DFT results

| Crystal | Symmetry | System | Theory | Remark | Result | experimental value |
|---|---|---|---|---|---|---|
| monoclinic AlInV2O8 | C2/m | - | HSE06 | doubtful | average electron effective mass 4.36 mₑ | - |
| monoclinic RbGeBr2I | P2_1/m | neutral vacancy on the I sublattice, supercell size: 30 atoms | PBEsol | doubtful: it relaxed to a cell whose proportions differ from the given one's by over 8% | net magnetic moment of the simulation cell (spin only) 1 μB; highest spin moment of any atom 0.327 μB | - |
| monoclinic Zr2TiTe6 | C2/m | - | rMS-RPBEl | doubtful: it includes the strain energy of another functional's geometry | formation energy -0.8 eV per atom | - |
| rhombohedral Nb2Co3Cu | R-3m | - | r²SCAN | - | electronic density of states near the Fermi level (within about 0.4 eV) 1.326 states/eV per atom | - |
| hexagonal Sc4InGeC2 | P-6m2 | - | PBEsol | - | electronic density of states near the Fermi level (within about 0.4 eV) 0.452 states/eV per atom | - |
| tetragonal beryllium selenide | P4/nmm | - | M06-SX | - | calculated width of the largest electronic gap close to EF 3.703 eV; calculated energy gap between occupied and unoccupied states 3.703 eV | BeSe (F-43m): band gap = 4.2 eV |
| (001) tetragonal V3Cu2 surface | I4/mmm | film 13.7 angstroms in thickness | r²SCAN | - | electronic density of states near the Fermi level (within about 0.2 eV) 0.878 states/eV per atom | - |
| monoclinic SrCeI4 | C2/c | - | PBEsol | - | electronic density of states near the Fermi level (within about 0.4 eV) 1.224 states/eV per atom; spin polarisation near the Fermi level 83.77 %; highest spin moment of any atom 1.210 μB | - |
| (11-20) rhombohedral Ba2Pt6GeAs surface | R-3m | film 6.7 angstroms in thickness | HSEsol | - | electronic density of states near the Fermi level (within about 0.2 eV) 0.378 states/eV per atom | - |
| CuBiSeTe | - | neutral antisite Se on the Te sublattice in a sheet, 32-atom cell, chemical potentials of the pure elements | vdW-DF3-opt2 | doubtful: it includes the strain energy of another functional's geometry | defect formation enthalpy ΔHf -0.3 eV | - |
| triclinic Pb4SSe3 | P-1 | Sb substituting for S, 1-in-4 replacement | PBEsol | doubtful | substitutional energy 1.9 eV | - |
| Fr2NaTlCl6 | Fm-3m | Hg substituting for Na, 1 in 4 | r²SCAN | - | a 10.78 Å; average of the 6 shortest interatomic distances from the doping site 2.709 Å; relative change in mean atomic volume 0.577 % | - |
| orthorhombic CaCuPtO4 | Imma | Sb substituting for Cu, 1-in-4 replacement | PBEsol0 | - | calculated width of the largest electronic gap close to EF 1.046 eV; calculated energy gap between occupied and unoccupied states 0.000 eV; net magnetic moment of the simulation cell (spin only) 2 μB; highest spin moment of any atom 0.692 μB | - |
| orthorhombic Pd2Co2Ni2Ge3 | Amm2 | - | SOGGA | - | average volume per atom 13 A^3/atom | - |
| MnAl2 | Fddd | neutral Mn vacancy, 24-atom cell, Al-rich | r²SCAN | - | defect formation enthalpy ΔHf 1.0 eV | - |
| CaAs2 | Pnma | (010) surface, 7.6 Å film | LDA | - | VBM depth below vacuum 4.2 eV | - |